{"formula": "BaAl2P2", "sg": "P6_3/mmc, hexagonal", "case": "Ge_P, x_Ge = 6.25%", "xc": "DFT (PBE)", "length of lattice vector a [Å]": 3.998, "lattice constant c [Å]": 17.86, "mean dopant–neighbour distance over the 3 closest atoms [Å]": 2.503, "volume change per atom [%]": 0.787}
{"formula": "FeCoNi", "sg": "I4mm, tetragonal", "xc": "DFT (PBEsol)", "length of lattice vector a [Å]": 2.454, "lattice constant c [Å]": 10.62, "mass density [g/cm³]": 9.006, "average nearest-neighbour interatomic distance [Å]": 2.449, "shortest interatomic distance d_min [Å]": 2.447}
{"formula": "potassium metatantalate (KTaO3)", "sg": "P4mm, tetragonal", "xc": "DFT (PBEsol)", "length of lattice vector a [Å]": 3.990, "lattice constant c [Å]": 3.990, "mass density [g/cm³]": 7.008, "average nearest-neighbour interatomic distance [Å]": 2.158, "average bond length from Ta to its 6 closest atoms [Å]": 1.995, "lab value": "KTaO3 (perovskite, Pm-3m): density 6.97 g/cm³"}
{"formula": "ordered Ga0.5Al0.5N", "sg": "P3m1, trigonal", "case": "Cd_Ga, 1/9 substitution", "xc": "DFT (PBE)", "length of lattice vector a [Å]": 3.185, "lattice constant c [Å]": 5.207, "mean dopant–neighbour distance over the 4 closest atoms [Å]": 2.191, "volume change per atom [%]": 2.080}